We ran DFT-PBEsol on PtRu<sub>7</sub> in No. 229 and found that its density is 13.39 g/cm³, its mean distance to the nearest neighbour is 2.629 Å, its lattice constant a is 6.072 Å and its mean distance from the Pt site to its 8 nearest neighbours is 2.629 Å.
We ran DFT-r2SCAN on HfSe in No. 187 and found that its density of states within about 0.2 eV of the Fermi level is 0.075 states/eV per atom.